{"formula": "NpI3", "sg": "Cmcm", "case": "sheet, 3 layers", "xc": "rVV10+SOC", "net magnetization [μB per atom]": 0.94}
{"formula": "FeO6Ta2", "sg": "C2/m", "xc": "DFT (LDA)", "net magnetization [μB per atom]": 0.44}
{"formula": "Fe2O3", "case": "(100)-oriented film, around 10 angstroms thick, outermost iron swapped out for cobalt", "xc": "DFT-PBEsol", "net magnetization [μB per atom]": 0.53}
{"formula": "AgCrSe3Sn", "sg": "Cmcm", "case": "(0 1 0)-oriented surface, 21.5 Å thick film", "xc": "DFT-HSE06", "net magnetization [μB per atom]": 0.50}
{"formula": "CsCl-type CuGd", "case": "(1 1 0)-oriented surface, 9.7 Å thick film", "xc": "DFT-HSE06", "net magnetization [μB per atom]": 3.75}
{"formula": "NiRuSi", "case": "(001)-oriented film, film thickness ~10 Å, plane indexed on the ordered lattice, Co replacing the outermost Ni atoms", "xc": "DFT-HSE06", "net magnetization [μB per atom]": 0.37}
{"formula": "AuCu3-type Sn3U", "xc": "HLE17", "remark": "not the ground state; doubtful", "net magnetization [μB per atom]": 0.86}
{"formula": "Br5Ce2", "sg": "P21/m", "xc": "PBEsol+SOC", "net magnetization [μB per atom]": 0.42}
{"formula": "FeIn2Se4", "sg": "I-42m", "xc": "TM", "net magnetization [μB per atom]": 0.57}
{"formula": "Fe2Ge", "case": "(110) film, about 11 Å thick", "xc": "DFT-PBEsol", "net magnetization [μB per atom]": 1.51}
{"formula": "PdCo2Ge2", "sg": "P4/mbm", "case": "(100) surface, 6.8 Å film", "xc": "DFT-PBEsol", "net magnetization [μB per atom]": 0.21}
{"formula": "sanguite (Cl3CuK)", "xc": "DFT-r2SCAN", "remark": "not the ground state", "net magnetization [μB per atom]": 0.20}